Computed values

## Cr$_3$ZrHf$_2$N$_6$ (P$\bar{6}$2m)
PET-OMat-S (machine-learned potential) results
lowest optical phonon at the zone centre (negative if imaginary): 158.3 cm⁻¹

## LiKRbAs (P2$_1$/m)
PET-OMat-S (machine-learned potential) results
lowest optical phonon at the zone centre (negative if imaginary): 53.93 cm⁻¹

## Hg7Cu (I4/mmm)
r²SCAN results
remark: doubtful: it relaxed to a cell whose proportions differ from the given one's by over 8%
lowest optical phonon at the zone centre (negative if imaginary): -49.58 cm⁻¹

## Hg$_4$Au (I4/m)
HSE results
lowest optical phonon at the zone centre (negative if imaginary): -29.25 cm⁻¹

## AlSnBa$_2$ (R3m)
PET-OMat-S (machine-learned potential) results
lowest optical phonon at the zone centre (negative if imaginary): 56.38 cm⁻¹

## wurtzite AlP (P63mc), -0.75% biaxial strain in the (0001) plane
LDA results
lowest optical phonon at the zone centre (negative if imaginary): 98.23 cm⁻¹
mean electronic relative permittivity: 8.416
long-wavelength refractive index (mean over directions): 2.901
birefringence (extraordinary less ordinary index): 0.074
experimental value: unstrained AlP (F-43m): refractive index 3.03 (near band-gap wavelength); unstrained AlP (sphalerite, F-43m): electronic permittivity 7.5 (derived from refractive index measurements)

## Y4Ta3NbO16 (C2)
MACE-MPA-0 (machine-learned potential) results
lowest optical phonon at the zone centre (negative if imaginary): 85.46 cm⁻¹

## C$_4$H$_{10}$Br$_2$CuN$_{10}$ (P$\bar{1}$), pressurized to 4 GPa
r²SCAN+D3(BJ) results
lowest optical phonon at the zone centre (negative if imaginary): 71.20 cm⁻¹

## AuV$_8$ (I4/mmm)
MACE-MPA-0 (machine-learned potential) results
lowest optical phonon at the zone centre (negative if imaginary): 92.57 cm⁻¹

## BiNa$_2$CsSe$_4$ (I$\bar{4}$2m)
vdW-DF-cx results
lowest optical phonon at the zone centre (negative if imaginary): 22.77 cm⁻¹

## MgY2S3 (P-3m1)
HSE03 results
lowest optical phonon at the zone centre (negative if imaginary): 120.3 cm⁻¹

## Al$_6$Ga$_2$Mn (P$\bar{6}$2m)
HSE results
lowest optical phonon at the zone centre (negative if imaginary): 84.60 cm⁻¹

## Zr$_2$Mn$_2$CSi$_2$ (I4/mmm)
GGA-PBEsol results
lowest optical phonon at the zone centre (negative if imaginary): 137.1 cm⁻¹

## BaSiOSe$_2$ (P2$_1$2$_1$2$_1$)
SevenNet-0 (machine-learned potential) results
lowest optical phonon at the zone centre (negative if imaginary): 27.70 cm⁻¹

## ZnBa$_2$B$_2$O$_6$ (R$\bar{3}$m)
GGA-PBEsol results
lowest optical phonon at the zone centre (negative if imaginary): 59.27 cm⁻¹

## TaMn$_2$CoO$_6$ (P1)
GGA-PBEsol results
lowest optical phonon at the zone centre (negative if imaginary): 122.0 cm⁻¹